Simulation summary

[r2SCAN meta-GGA] Ba1 In3 Pd1 (#63): average QTAIM atomic volume of Ba = 28.1 Å^3, average QTAIM atomic volume of Pd = 26.1 Å^3, average QTAIM atomic volume of In = 27.1 Å^3
[r2SCAN meta-GGA] Ir7 La2 (#166): CIELAB lightness = 84, a* value = -2, CIE b* = 5, CIELAB chroma C* = 5
[r2SCAN+rVV10] cinnabar-type HgTe: ratio of bulk to shear moduli (K/G) = 1.91, longitudinal elastic wave velocity (vl) = 2.27 km s⁻¹, shear wave velocity = 1.26 km s⁻¹, mean sound speed = 1.40 km s⁻¹, ΘD = 133 K, minimum lattice thermal conductivity κ_min = 0.27 W/m-K; vs observed: HgTe (F-43m): longitudinal speed of sound = 2.76 km/s (298 K); HgTe (zincblende, F-43m): Debye temperature = 148 K (calorimetric, low-temperature limit)
[r2SCAN shifted to the HSE06 gap] Ba2Cm(BO3)2Cl (P21/m): refractive index n for 589 nm light polarised at 37° to the c axis = 1.74, index of refraction along b at a wavelength of 589 nm = 1.79, refractive index at 589 nm in a direction 32° from the a axis = 1.80
[r2SCAN meta-GGA] Cu4 Sr1 Zn4 (#87): unscreened Drude plasma energy = 5.49 eV, minimum unscreened plasma energy over polarizations = 5.07 eV, lowest plasmon energy = 11.02 eV, −ε′/ε″ (633 nm) = 1.4, solar-weighted absorptance of an optically thick sample = 26 %, daylight transmission at 10 nm thickness = 38 %
[r2SCAN+U] Mo1 O2 V1 (#7): computed band gap = 0.2 eV
[r2SCAN meta-GGA] As1 Sc1 V1 (#62): mean atoms-in-molecules (AIM) charge on Sc = 1.45 e, mean atoms-in-molecules (AIM) charge on V = 0.40 e, mean atoms-in-molecules (AIM) charge on As = -1.86 e
[r2SCAN+U] Cu1 Mn1 O14 P4 Ra2 (#1): maximum sphere-projected spin moment = 4.15 μ_B